Computed values

| Crystal | Space group | Method | Vacuum work function [eV] |
|---|---|---|---|
| tetragonal AlPt$_{4}$Ni$_{3}$ (114) surface | I4/mmm | DFT-r2SCAN | 4.99 |
| cubic Rh$_{2}$MgGe (221) surface | Fm$\bar{3}$m | r2SCAN+rVV10 | 4.10 |